First-principles data

Mg3CdTe4 (space group P-43m, cubic), phosphorus atom occupying a cadmium lattice site (P_Cd), ordered alloy
functional: HSE06
nearest-neighbour P–Mg distance, charge state -1: 2.48 Å
distance of the P atom from the lattice site, charge -1: 2.76 Å
nearest-neighbour P–Mg distance, charge state -2: 2.47 Å
distance of the P atom from the lattice site, charge -2: 2.59 Å